DFT results

sphalerite zinc selenide, (110)-oriented surface, 12.0 Å thick / BLYP+D3(BJ) / VBM depth below vacuum: 5.53 eV [measured: ionisation energy = 6.82 eV ((110) face, photothreshold)]